First-principles data

r2SCAN gives PbGeF8 (space group R-3) a net moment of 0.00 μB/atom.